DFT results

bixbyite In₂O₃, O interstitial (Oᵢ), charge -1, spin 1/2, about C1 symmetry, nucleus: In with 7 O at 2.14 to 2.38 Å, 2.38 Å from the atom with the most spin by r²SCAN on HSE06 geometries (remark: this charge is never the stable one; the isotropic part lacks core polarization) => ¹¹⁵In isotropic hyperfine constant -158 MHz, axial hyperfine parameter b for indium-115 (with A∥ = a + 2b) 3.90 MHz